DFT results

| compound | system | theory | remark | result |
|---|---|---|---|---|
| In(NMe2)3 adsorbed on hydroxylated β-Ga2O3(010), with 5.8 terminal OH and 5.8 bridging OH per nm² | coverage 0.73 per nm², reacted: InC6H20N3 (with H2 from the surface, on O) | r2SCAN+rVV10 | not checked against measurements; counts from the monomer, though the vapour can be largely dimers; other products may be lower | reactive adsorption energy E_ads vs. gas-phase adsorbate (more negative = stronger binding) -3.71 eV |
| the aqueous cleavage of the Si-Ge bond of Si(OH)3-GeH3 (a cluster model of SiGe) by water | 3 further explicit waters, in pure water, associative path | r2SCAN-D4/SMD//B3LYP-D4 | this method missed its lab check; the change with temperature is unreliable; ωB97M-V's barriers for Ge and SiGe are far above those from measured etch rates | log10 of the pseudo-first-order Eyring rate constant per bond in s⁻¹ at 80 °C in pure water 1.1; log10 of the pseudo-first-order Eyring rate constant per bond in s⁻¹ at 160 °C in pure water 1.6 |
| amorphous InGaZnO4 | O atom (bonded to 2 In and 1 Zn; 3.53 Å from the defect) at an O vacancy (charge +2; the missing O was bonded to 1 In, 1 Ga and 1 Zn; nearest metals Ga at 2.1 Å, Zn at 2.1 Å, In at 2.5 Å, Ga at 3.0 Å and Zn at 3.4 Å) | LAK on r2SCAN geometries | such values missed their lab check; a learned potential made the glass | ¹⁷O quadrupolar coupling constant C_Q 4.62 MHz |
| free-standing (101) slab of polar orthorhombic (Pca21) Hf0.5Zr0.5O2 with 8 cation layers | polar c axis, alternating Hf and Zr planes, 1×2 supercell, 3 OH⁻ adsorbed on the positive surface and 3 H⁺ on the negative surface per 74 Å² cell | r2SCAN on r2SCAN+rVV10 geometries | not checked against measurements; includes the effect of the field from its faces' net charge | slab energy in excess of the bulk crystal and free H2O at 0 K, divided by the total area of both surfaces 1.154 J m⁻²; ΔE vs. bulk m-phase (P21/c) and free H2O at 0 K 386.0 meV per cation; reaction energy ΔE per +/− charge pair deposited on the surfaces of the adsorbate-free slab, with H2O as reactant (negative if downhill) -2.441 eV |
| 3-layer MoS2 with AbA BcB CaC stacking | sites labeled bottom to top, uppercase for anions and lowercase for cations | HSE06 on r2SCAN+rVV10 geometries | not checked against measurements | atom-averaged electrostatic potential of layer 2 minus that of layer 1 (counting from the bottom) -43.5 mV; atom-averaged electrostatic potential of layer 3 minus that of layer 2 (counting from the bottom) -56.4 mV |
| reaction 2 Sc(MeCp)3(g) + Al(N(CH3)2)3(g) → Sc2Al(s) + 6 cyclo[C(CH2)CHCHCHCH](g) + 3/2 C2H2(g) + 3 HCN(g) + 9 H2(g) | - | RPBE//rev-vdW-DF2 | this method missed its lab check, putting depositions too far uphill | electronic energy of reaction 21.07 eV; Δ_rG at 200 °C, p_i = 1 bar for every gas 7.16 eV; Δ_rG at 300 °C, p_i = 1 bar for every gas 4.81 eV; Δ_rG at 400 °C, p_i = 1 bar for every gas 2.44 eV |
| IrH* → Ir* + H* on the Si-terminated IrSi(011) surface (b < a < c setting) | - | rev-vdW-DF2 | - | stretched Ir-H bond length in the TS geometry (bond breaking) 3.56 angstrom; ν_imag of the transition state (magnitude, slab frozen) 514 cm^-1; net Bader charge on the adsorbate in the activated complex -1.34 e; zero-point energy correction to the forward activation energy -0.04 eV |
| graphite (0001) | one impact of a neutral 5 eV Ar atom, incidence angle 60° from the surface normal, impact parameters 1.62 and 0.99 Å to two top-layer C atoms, slab at 0 K, depth measured from the topmost host atom, positive inward | r2SCAN molecular dynamics | the total energy wasn't well conserved; one trajectory, not a mean | projectile kinetic energy E_k at time 1.3 fs 5.03 eV; projectile kinetic energy E_k at time 15.6 fs 4.99 eV; projectile kinetic energy E_k at time 28.6 fs 4.86 eV; projectile kinetic energy E_k at time 41.6 fs 4.47 eV; projectile kinetic energy E_k at time 57.2 fs 3.77 eV; projectile kinetic energy E_k at time 72.8 fs 3.54 eV |
| fourth transition state in the aqueous cleavage of the Si-N bond of Si(NH2)3-NH2 (a cluster model of silicon nitride) by water (helped by HF) | 3 further explicit waters, etchant at 1 mol/L, associative path; at this point: Si-N breaks | B3LYP-D4/C-PCM | - | Si-N bond distance (bond to the leaving group) 2.793 angstrom; modulus of the imaginary frequency ω_i 60 cm^-1 |
| GeH(OH)2-GeH3 + HF reaction in water (Ge-Ge cleavage, Ge cluster model) | 3 extra explicit H2O, [etchant] = 1 M, associative pathway | ωB97M-V/SMD//B3LYP-D4 | this method missed its lab check | G(reactant complex) − G(separated reactants) at 25 °C 19.0 kJ mol⁻¹; ΔG for forming the first intermediate, an adduct, from the separate reactants at 25 °C 59.6 kJ mol⁻¹; ΔG_TS2 (Ge-Ge breaking, T = 25 °C, relative to the free reactants) 141.5 kJ mol⁻¹; Gibbs free energy change at 25 °C from the separated reactants to the second intermediate, with the bond broken and a new group bonded to the central atom 134.0 kJ mol⁻¹; Gibbs free energy of the product complex relative to the separated reactants at 25 °C -1.0 kJ mol⁻¹ |
| near-interface oxygen vacancy in a-HfO2/a-SiO2 | a-SiO2 side, 3.1 Å from interface 1, site with 2 Si nearest neighbors | HSE06 | one site in one model | total spin moment in charge state -2 0.00 Bohr magnetons; minimum Si–Si distance across the vacancy (q = -2) 3.19 angstrom |
| Mo(NH2)Cl3_ads + H_ads → Mo(NH2)Cl2_ads + HCl_ads on Mo2N(001) (β phase, Mo/N-terminated) | - | rev-vdW-DF2 | this method missed its lab check; the program warned about an electronic state; only an estimate, as no saddle converged | transition-state energy relative to the separately adsorbed reactants 2.66 eV |